First-principles data

crystal; symmetry; system; theory; remark; result
C; Fd-3m; interstitial H, charge 0, spin 1/2, about D3d symmetry; r2SCAN on HSE06 geometries; -; "total net spin on carbon atoms 0.89 electrons; total net spin on hydrogen atoms 0.11 electrons"
4H-silicon carbide; -; nearest-neighbor V_Si–Fᵢ pair, 4H polytype, charge -2, spin 1/2, on the quasi-cubic site of Si, about Cs symmetry; hybrid DFT (HSE06); -; "total net spin on carbon atoms 0.92 electrons; total net spin on fluorine atoms 0.04 electrons; total net spin on silicon atoms 0.04 electrons"
sinoite (disilicon dinitride oxide); -; nearest-neighbor C_N–Hᵢ pair, charge -1, spin 1/2, about C1 symmetry; DD-PBE0 on HSE06 geometries; this charge is never the stable one; "total net spin on carbon atoms 0.36 electrons; total net spin on hydrogen atoms 0.36 electrons; total net spin on nitrogen atoms 0.09 electrons; total net spin on oxygen atoms 0.07 electrons; total net spin on silicon atoms 0.12 electrons"
beta-silicon nitride; -; nearest-neighbor C_N–C_N pair, charge -1, spin 1/2, on the N site with 3 Si at a mean 1.73 Å and the N site with 3 Si at a mean 1.73 Å, about C3h symmetry; r2SCAN on HSE06 geometries; this charge is never the stable one; "total net spin on carbon atoms 0.81 electrons; total net spin on nitrogen atoms 0.11 electrons; total net spin on silicon atoms 0.08 electrons"
α-quartz silica; P3₂21, #154; nearest-neighbor C_O–Sn_Si pair, charge +1, spin 1/2, about C1 symmetry; hybrid DFT (HSE06); this charge is never the stable one; "total net spin on carbon atoms 0.72 electrons; total net spin on oxygen atoms 0.21 electrons; total net spin on silicon atoms 0.05 electrons; total net spin on tin atoms 0.02 electrons"